First-principles data

AlB₅N₆ in #156, (0001) plane strained biaxially by +0.75% by r²SCAN → atomic volume 6.7 Å3/atom